Calculated properties

Calculations on InZrHf [P4/nmm] (-3.6% (110) biaxial strain, out-of-plane dimension fixed) with LDA yield a density of states within about 0.2 eV of the Fermi level of 0.886 states/eV per atom.